DFT results

Compound & Space group & Case & Theory & Remark & Result \\
\hline
tetragonal Mg$_{4}$MnPd$_{5}$(110) slab & No. 123 & 8.5 Å slab & r2SCAN & not the ground state & spin polarisation in the vicinity of the Fermi level -9.15 %; max. atomic spin moment m$_{s}$ 4.425 Bohr magnetons \\
tetragonal Mg$_{2}$MnAu$_{9}$ & No. 123 & neutral antisite Mg on the Au sublattice (site 1 of 4), 24-atom simulation cell & PBEsol & - & spin polarisation in the vicinity of the Fermi level -26.62 %; M$_{tot}$ per cell 8.419 Bohr magnetons; max. atomic spin moment m$_{s}$ 4.045 Bohr magnetons \\
orthorhombic ErCrO$_{3}$ (erbium chromite) & No. 62 & (100)-oriented surface, 5.5 Å slab & PBEsol & doubtful: differences from other cells or methods may come from unequal k-meshes, smearings or other settings & spin polarisation in the vicinity of the Fermi level -55.85 % \\
trigonal U$_{2}$PN$_{2}$(10$\bar{1}$1) slab & No. 164 & 5.8 Å slab & PBEsol & - & spin polarisation in the vicinity of the Fermi level 77.67 % \\
CeOBiS2 & P4/nmm & - & PBEsol & - & spin polarisation in the vicinity of the Fermi level 84.38 %; max. atomic spin moment m$_{s}$ 0.659 Bohr magnetons \\
rhombohedral TiTaV$_{2}$O$_{6}$ & No. 146 & W dopant on a vanadium site (site 1 of 2), substitution level 1/8 & rMS-RPBEl & - & spin polarisation in the vicinity of the Fermi level -13.97 %; M$_{tot}$ per cell 19 Bohr magnetons; max. atomic spin moment m$_{s}$ 2.404 Bohr magnetons \\
tetragonal VPd$_{3}$Au$_{12}$ & No. 123 & neutral antisite Pd on the Au sublattice (site 2 of 5), 32-atom simulation cell & r2SCAN+D3(BJ) & - & spin polarisation in the vicinity of the Fermi level 21.54 %; M$_{tot}$ per cell 5.663 Bohr magnetons; max. atomic spin moment m$_{s}$ 2.607 Bohr magnetons \\
triclinic CrAu$_{8}$Ag$_{2}$(010) slab & No. 2 & 9.8 Å slab & HSE06 & not the ground state & spin polarisation in the vicinity of the Fermi level 11.24 %; max. atomic spin moment m$_{s}$ 4.117 Bohr magnetons \\
Sb2CrS6 & P-1 & Se substituting for S (next to 1 Cr and 2 Sb), 1 in 24 & LDA & doubtful: the average over energy may be far from the value at the Fermi level itself, and can even change the other way & spin polarisation in the vicinity of the Fermi level -0.76 % \\
tetragonal ZrS (zirconium monosulfide) & No. 129 & Fe dopant on a Zr site, substitution level 1/16 & HSE06 & - & spin polarisation in the vicinity of the Fermi level 0.58 %; max. atomic spin moment m$_{s}$ 2.865 Bohr magnetons \\
YScGa & P4/nmm & Sm substituting for Y, 1 in 8 & HISS & - & spin polarisation in the vicinity of the Fermi level 46.36 %; max. atomic spin moment m$_{s}$ 5.288 Bohr magnetons \\
tetragonal Hf$_{2}$Co$_{2}$Au(100) slab & No. 127 & 3.5 Å slab & HSE03 & doubtful & spin polarisation in the vicinity of the Fermi level -4.06 % \\
tetragonal Sc$_{4}$TiIn$_{5}$(110) slab & No. 123 & 8.8 Å slab & PBEsol & - & spin polarisation in the vicinity of the Fermi level 1.35 % \\
Ba3ScTi2O9 & P-3m1 & - & TASK & doubtful & spin polarisation in the vicinity of the Fermi level -50.22 % \\
orthorhombic RbFe$_{2}$Te$_{3}$ & No. 20 & Rh dopant on a Fe site, substitution level 1/8 & HSE06 & - & spin polarisation in the vicinity of the Fermi level 37.01 %; M$_{tot}$ per cell 3 Bohr magnetons; max. atomic spin moment m$_{s}$ 3.609 Bohr magnetons \\
hexagonal CoCu$_{3}$(11$\bar{2}$0) slab & No. 187 & 7.5 Å slab & PBEsol & doubtful & spin polarisation in the vicinity of the Fermi level -44.29 % \\